{"formula": "La2H4S", "sg": "R-3m", "xc": "r2SCAN meta-GGA", "field gradient Vzz (La) [×10²¹ V/m²]": 6.89, "field gradient's asymmetry (La)": 0.00, "quadrupole coupling size (La) [MHz]": 34.3, "highest NQR line (La) [MHz]": 7.36, "field gradient Vzz (S) [×10²¹ V/m²]": -0.198, "field gradient's asymmetry (S)": 0.00}
{"formula": "Zr2MoAl", "sg": "P4/mmm", "xc": "r2SCAN meta-GGA", "field gradient Vzz (Zr) [×10²¹ V/m²]": 2.90, "field gradient's asymmetry (Zr)": 0.00, "quadrupole coupling size (Zr) [MHz]": 12.3, "highest NQR line (Zr) [MHz]": 3.70, "field gradient Vzz (Mo) [×10²¹ V/m²]": 5.01, "field gradient's asymmetry (Mo)": 0.00}
{"formula": "monoclinic AlScCaSiO6", "sg": "#5", "xc": "r2SCAN meta-GGA", "field gradient Vzz (Al) [×10²¹ V/m²]": -2.51, "field gradient's asymmetry (Al)": 0.43, "quadrupole coupling size (Al) [MHz]": 8.89, "highest NQR line (Al) [MHz]": 2.58, "field gradient Vzz (Si) [×10²¹ V/m²]": -1.75, "field gradient's asymmetry (Si)": 0.39}
{"formula": "monoclinic Cs6Cl5F", "sg": "#12", "xc": "r2SCAN+rVV10", "field gradient Vzz (F) [×10²¹ V/m²]": 0.158, "field gradient's asymmetry (F)": 0.07}